Calculated properties

Compound & Case & Functional & Remark & Result \\
\hline
organosilicate glass (SiCOH) with CH3/Si = 1 (Si22C22O33H66 model) & one CO2 molecule, bottleneck geometry for a single cell: centre to nearest atom of the empty glass 1.48 Å, shortest guest–glass separation O···H 2.48 Å & transition-state theory on r2SCAN+rVV10 & not checked against measurements; the glass is a bond-switching model; uncertain by an order of magnitude or more; a real film may be far more permeable & log10 of the permeability in mol/(m s Pa) (that cell's, dilute gas, 25 °C) -16.5; log10 of the permeability in mol/(m s Pa) (that cell's, dilute gas, 200 °C) -16.0; log10 of the permeability in mol/(m s Pa) (that cell's, dilute gas, 400 °C) -15.7 \\
reaction Co(CH2CHCH2)(CO)3(g) + SiH3Cl(g) → CoSi(s) + 1/2 C2H4(g) + C2H2(g) + 3 CO(g) + 3/2 H2(g) + HCl(g) & - & optB88-vdW//rev-vdW-DF2 & this method missed its lab check, putting depositions too far uphill & electronic reaction energy 4.38 eV; reaction free energy with each gas at 1 bar (200 °C) 0.76 eV; reaction free energy with each gas at 1 bar (300 °C) 0.09 eV; reaction free energy with each gas at 1 bar (400 °C) -0.57 eV \\